Computed values

compound; symmetry; system; method; remark; result
electron-impact ion-pair formation from gas-phase SiF3(O2CH) yielding SiF3⁻ and rearranged O2CH⁺; -; -; CCSD(T)//ωB97X-D3(BJ); not checked against measurements; E_th (thermochemical, 0 K) 10.63 eV
InGaZnO4 (amorphous, quench rate = 3 K/ps); -; O atom (bonded to 1 Ga and 2 Zn at 1.83 to 2.02 Å), sample 7, generated by quenching, no defect introduced; r²SCAN with semicore states; "such values missed their lab check; a learned potential made the glass"; ¹⁷O quadrupole coupling C_Q (eQV_zz/h) 3.66 MHz
h-ZrRuP; P-62m; r2SCAN structure; r²SCAN + Boltzmann transport with a constant mean free path; "this method missed its lab check; so anisotropic that a polycrystal's value can lie far from the mean"; "apparent carrier concentration from the magnitude of the mean Hall coefficient at 295 K 0.924 ×10²² cm⁻³; Hall mobility per nm of mean free path at 295 K 4.34 cm2/V·s"
reaction of adsorbed acac with adsorbed O to give adsorbed CH3C(O)CC(CH3)O and OH on Ir(211); -; acac: acetylacetonate; optB88-vdW//rev-vdW-DF2; "the same calculation in rev-vdW-DF2 missed its lab check; a much lower path may exist"; energy barrier measured from the isolated adsorbed reactants 1.88 eV
the reaction Al(Me-amd)I* → AlI* + Me-amd* on Al/Co-terminated CoAl(110); -; Me-amd: N,N'-dimethylacetamidinate; harmonic transition-state theory on r²SCAN+rVV10//rev-vdW-DF2; "the same calculation in rev-vdW-DF2 missed its lab check on barriers; the barrier may be far too high, as the path may not begin at the reactant's lowest pose; the slab's lower magnetic state isn't used"; lg(k_rev/s⁻¹) at 300 °C, site-normalised, unit coverages 9.2
B2 LaAg; -; at the r2SCAN equilibrium geometry; PBEsol + Boltzmann transport with a constant relaxation time; "the same calculation in r2SCAN missed its lab check on Hall coefficients for a constant mean free path; the lattice has imaginary phonons at 295 K in one or more functionals"; low-field ordinary Hall constant at 295 K (positive if hole-like) 1.35 ×10⁻¹⁰ m³/C
non-crystalline In–Ga–Zn oxide with [In]:[Ga]:[Zn] = 1:2:1; -; "In atom (bonded to 6 O; 3.32 Å from the defect) at an O vacancy (charge +2; the missing O was bonded to 2 In and 1 Ga; nearest metals In at 2.4 Å, Ga at 2.6 Å, Ga at 2.8 Å, In at 3.0 Å and Ga at 3.2 Å)"; LAK on r²SCAN geometries; "such values missed their lab check, which had only other elements; a learned potential made the glass"; quadrupole coupling constant C_Q of ¹¹⁵In -231 MHz
adsorbate-free Cu (111) facet; -; Ga atom (bonded to Cl, and to 3 Cu of the surface) of intact adsorbed GaCl, adsorbate coverage of 1.14 per nm²; PBEsol ΔSCF on r²SCAN+rVV10 geometries; "its lab check passed, but had no case like this; its calibration, in a metal, may not carry over"; Ga 2p3/2 core-electron binding energy (CEBE) from E_F on a scale anchored to one measured line 1116.84 eV
In-Ga-O in the amorphous phase (In:Ga at. ratio 1:1); -; 36 Ga atoms, sample 3, generated by quenching, no defect introduced; r²SCAN with semicore states; "such values missed their lab check; a learned potential made the glass"; "avg. ⁷¹Ga QCC magnitude (C_Q, all sites) 17.0 MHz; ⁷¹Ga QCC C_Q (mean magnitude over the 23 atoms with oxygen coordination number 4) 16.2 MHz; ⁷¹Ga QCC C_Q (mean magnitude over the 11 atoms with oxygen coordination number 5) 17.3 MHz"
(100)-oriented NiO with a clean surface; -; reaction Ni* + 2 H(Me2amd)(g) → Ni vacancy holding 2 H + Ni(Me2amd)2(g) (Me2amd = N,N'-dimethylacetamidinate) at a top Ni atom (originally bonded to 5 O), surface area of 1.38 nm² per cell; rev-vdW-DF2//r²SCAN+rVV10; r2SCAN+rVV10 missed its lab check on which materials etch; total reaction energy per atom removed 0.10 eV
amorphous SiO2 with 4.1 OH per 100 Å² of surface; -; "reaction [C2H2N3]* + Mo(CO)6 → [C2H2N3]Mo(CO)5* + CO at a full inhibitor layer of 1,2,4-triazole (bound by triazole + OH* → C2H2N3* + H2O; 3.4 per nm²), less one molecule per cell,, A = 1.45 nm² per cell"; rev-vdW-DF2//r²SCAN+rVV10; "not checked against measurements; one patch of a glass that a learned potential made; the slab has a lower form"; "final-state energy with products adsorbed, relative to reactants at infinite separation 0.02 eV; reaction energy from the separated reactants to the separated products 0.31 eV"
beta-Si3N4; -; complex formed by a phosphorus-for-silicon substitution and a phosphorus-for-silicon substitution (PSi–PSi), charge 0, Cs symmetry, local vibrational mode: the highest of 4, mainly a stretch of N-P; RPBE at r²SCAN's lattice; -; harmonic wavenumber 1232 cm-1
AcBbA BcCaB-stacked α-In2Se3 bilayer with the fourfold-coordinated sides facing inward; -; biaxial strain of -1%, stacking sequence read from the bottom up, capital letters denote anions; optB86b-vdW; "not checked against measurements; a layer's own planes slip at some shifts, so it may keep its form only by symmetry; sensitive to the choice of valence shells"; interlayer spacing d (between the facing atomic planes) 3.047 Å
CH2CH* fragmentation step giving CH2* + CH* on a NiSi(111) slab with an Ni/Si mixed termination; -; -; r²SCAN+rVV10//rev-vdW-DF2; "the same calculation in rev-vdW-DF2 missed its lab check; the barrier may be too low, as DFT didn't follow the whole path"; transition-state energy relative to the adsorbed reactant 1.98 eV
H2O* → OH* + H* on Ru(0001) already carrying 7.9 × 10¹⁴ O adatoms/cm²; -; in-plane cell area 1.02 nm²; rev-vdW-DF2; not checked against measurements; energy of reaction with all species adsorbed separately 0.52 eV
a-Si:H with 10 at.% H (H12Si108 model); -; one CO molecule, lowest-energy solute site in one amorphous cell, centred 2.88 Å from the nearest atom of the solute-free host, minimum solute–host separation r(C–Si) = 2.62 Å; r²SCAN on r²SCAN+rVV10 geometries; "not checked against measurements; a learned potential made the glass; for the intact gas, which may also react with the glass"; dissolution energy (referenced to the free gas, negative if favorable) 0.50 eV
Si2N2O; Cmc21; F on O's site next to a vacancy of Si, charge -2, spin 1/2, about C1 symmetry, nucleus: N with 2 Si at 1.62 Å, 3.11 Å from the atom with the most spin; DD-PBE0 on HSE06 geometries; the sign means little, as η is near 1; ¹⁴N nuclear quadrupole coupling constant -0.98 MHz
solution-phase equilibrium C3H6NO3⁻ + [Zn(H2O)6]²⁺ ⇌ [Zn(C3H6NO3)(H2O)4]⁺ + 2 H2O (solvent: water); -; ligand, in any protonation state: L-serinate; r²SCAN-D4/SMD//B3LYP-D4 with 12 explicit outer waters; "the same calculation in ωB97M-V/SMD missed its lab check; the method's mean absolute error on like measurements is 1.9 log units"; log10 of the stability constant at 25 °C 7.9
CaSnO3 in its ilmenite form; -; stress σ = 0; DFT (PBEsol); "not checked against measurements; the ilmenite-type cell's phonons weren't tested"; energy relative to perovskite 2.0 meV per formula unit
CH3CHCH2(ads) on TaSi2(10-12) with Si termination; -; -; RPBE//rev-vdW-DF2; the same calculation in rev-vdW-DF2 missed its lab check; "E_ads (negative if bound) -0.15 eV; formation energy ΔE_f with respect to gaseous CH4 and H2 2.88 eV"
Si(100)-(2×1), with one H on each dimer atom; -; inhibitor layer of aniline (bound by aniline → C6H6N* + H*, opening a bond of the surface), 1.18 nm² cell; optB88-vdW//r²SCAN+rVV10; "r2SCAN+rVV10 missed its lab check on layers' densities and losses; this layer may not form"; areal density at saturation (limit: no sites left, or further molecules bound more than 0.5 eV less strongly than the first) 3.4 molecules per nm²
an extra K atom in amorphous CaMgSi2O6; -; charge +1, mean over cells' lowest sites; DFT (r2SCAN); a learned potential made the glass; "Q_B(K) 0.84 e; total magnetization 0 Bohr magnetons"
gas-phase dissociative electron attachment e⁻ + In(iPr)3 → In(iPr)2⁻ + iPr; -; -; B2GP-PLYP-D3(BJ)//ωB97X-D3(BJ); not checked against measurements; E_th (thermochemical, 0 K) 0.83 eV
rutile GeO2; P42/mnm; complex formed by a missing germanium atom and a missing oxygen atom (VGe–VO), charge -1, spin 1/2, about Cs symmetry, nucleus: Ge with 6 O at 1.87 to 1.90 Å, 1.9 Å from the atom with the most spin; PBEsol on HSE06 geometries; -; "C_Q(⁷³Ge) 9.48 MHz; spin density integrated over the atom's Voronoi cell -0.006 electrons"